SCAN+rVV10 run on LaCoPdSb2 (space group P4/nmm), (110) surface, 9.0 Å film (remark: doubtful: it includes the strain energy of another functional's geometry) finished: surface energy γ = 1.21 J m-2